{"formula": "NaAgMnCl6", "sg": "C2, #5", "xc": "r2SCAN+U+rVV10 shifted to the HSE06 gap", "refractive index at 589 nm (at 22° from a)": 1.64, "refractive index at 589 nm (at 28° from c)": 2.22, "refractive index at 589 nm (along b)": 2.51}
{"formula": "Mn2P3O10", "sg": "P-1", "xc": "r2SCAN+U shifted to the HSE06 gap", "refractive index at 589 nm (at 49° from b)": 1.60, "refractive index at 589 nm (at 6° from c)": 1.63, "refractive index at 589 nm (at 34° from a)": 1.93}
{"formula": "Ag3Cd2PuO6", "sg": "C2/m, #12", "xc": "r2SCAN shifted to the HSE06 gap", "refractive index at 589 nm (at 10° from c)": 2.35, "refractive index at 589 nm (at 39° from b)": 2.36, "refractive index at 589 nm (at 41° from a)": 2.37}
{"formula": "Eu6UO12", "sg": "R-3", "xc": "r2SCAN shifted to the HSE06 gap", "refractive index at 589 nm (across c)": 2.21, "refractive index at 589 nm (along c)": 2.13}
{"formula": "Cu2SnTe2", "sg": "C2/c, #15", "xc": "r2SCAN+rVV10 shifted to the HSE06 gap", "refractive index at 589 nm (at 10° from c)": 2.60, "refractive index at 589 nm (nearly perpendicular to the bc plane)": 3.24, "refractive index at 589 nm (along b)": 5.20}
{"formula": "NaSrSmCl6", "sg": "P-31c, #163", "xc": "r2SCAN+rVV10 shifted to the HSE06 gap", "refractive index at 589 nm (across c)": 1.70, "refractive index at 589 nm (along c)": 1.69}
{"formula": "NiPdTeO6", "sg": "P42nm, #102", "xc": "r2SCAN+U shifted to the HSE06 gap", "refractive index at 589 nm (across c)": 3.02, "refractive index at 589 nm (along c)": 3.20}
{"formula": "NaSrVF6", "sg": "P312, #149", "xc": "r2SCAN+U shifted to the HSE06 gap", "refractive index at 589 nm (across c)": 1.44, "refractive index at 589 nm (along c)": 1.43}
{"formula": "LiCeOS", "sg": "P4/nmm, #129", "xc": "r2SCAN shifted to the HSE06 gap", "refractive index at 589 nm (across c)": 2.11, "refractive index at 589 nm (along c)": 2.06}
{"formula": "LiSeF5", "sg": "Cc, #9", "xc": "r2SCAN shifted to the HSE06 gap", "refractive index at 589 nm (at 43° from c)": 1.45, "refractive index at 589 nm (along b)": 1.56, "refractive index at 589 nm (at 21° from a)": 1.57}
{"formula": "CsRbAt2O6", "sg": "Pm, #6", "xc": "r2SCAN shifted to the HSE06 gap", "refractive index at 589 nm (along c)": 2.18, "refractive index at 589 nm (along a)": 2.29, "refractive index at 589 nm (along b)": 2.33}
{"formula": "La3TaO7", "sg": "Cmmm, #65", "xc": "r2SCAN shifted to the HSE06 gap", "refractive index at 589 nm (along a)": 2.06, "refractive index at 589 nm (along b)": 2.07, "refractive index at 589 nm (along c)": 2.09}
{"formula": "Cd2OS", "sg": "Cm, #8", "xc": "r2SCAN shifted to the HSE06 gap", "refractive index at 589 nm (along b)": 2.31, "refractive index at 589 nm (at 37° from a)": 2.47, "refractive index at 589 nm (at 25° from c)": 2.48}
{"formula": "La3AlCrSe7", "sg": "P1, #1", "xc": "r2SCAN+rVV10 shifted to the HSE06 gap", "refractive index at 589 nm (along a)": 1.70, "refractive index at 589 nm (at 57° from b)": 2.70, "refractive index at 589 nm (at 27° from c)": 2.71}
{"formula": "GdTbZn2As2O2", "sg": "P4mm, #99", "xc": "r2SCAN shifted to the HSE06 gap", "refractive index at 589 nm (across c)": 3.51, "refractive index at 589 nm (along c)": 3.18}
{"formula": "Mn2(CO3)3", "sg": "P1, #1", "xc": "r2SCAN+U shifted to the HSE06 gap", "refractive index at 589 nm (at 61° from c)": 1.78, "refractive index at 589 nm (at 22° from a)": 1.96, "refractive index at 589 nm (at 37° from c)": 2.19}
{"formula": "BiSBr", "sg": "Pnma, #62", "xc": "r2SCAN shifted to the HSE06 gap + spin-orbit coupling", "refractive index at 589 nm (along a)": 3.34, "refractive index at 589 nm (along b)": 3.51, "refractive index at 589 nm (along c)": 3.32}
{"formula": "Li2MnF4", "sg": "P4322, #95", "xc": "r2SCAN+U shifted to the HSE06 gap", "refractive index at 589 nm (across c)": 1.44, "refractive index at 589 nm (along c)": 1.43}
{"formula": "BaMnH9", "sg": "P63/mmc, #194", "xc": "r2SCAN shifted to the HSE06 gap", "refractive index at 589 nm (across c)": 1.99, "refractive index at 589 nm (along c)": 2.05}
{"formula": "Sr3Ti2O5F4", "sg": "I4/mmm, #139", "xc": "r2SCAN shifted to the HSE06 gap", "refractive index at 589 nm (across c)": 2.09, "refractive index at 589 nm (along c)": 1.90}
{"formula": "Ca3As4", "sg": "Fdd2, #43", "xc": "r2SCAN+rVV10 shifted to the HSE06 gap", "refractive index at 589 nm (along a)": 4.73, "refractive index at 589 nm (along b)": 3.40, "refractive index at 589 nm (along c)": 3.41}
{"formula": "BaGeV2O8", "sg": "C2/m", "xc": "r2SCAN shifted to the HSE06 gap", "refractive index at 589 nm (at 5° from a)": 1.95, "refractive index at 589 nm (along b)": 1.97, "refractive index at 589 nm (nearly perpendicular to the ab plane)": 2.03}
{"formula": "KOsOF4", "sg": "C2/m, #12", "xc": "r2SCAN shifted to the HSE06 gap", "refractive index at 589 nm (perpendicular to the bc plane)": 1.65, "refractive index at 589 nm (along c)": 1.70, "refractive index at 589 nm (along b)": 4.14}
{"formula": "NiAu2F8", "sg": "C2, #5", "xc": "r2SCAN+U+rVV10 shifted to the HSE06 gap", "refractive index at 589 nm (perpendicular to the ab plane)": 1.56, "refractive index at 589 nm (along b)": 1.85, "refractive index at 589 nm (along a)": 1.89}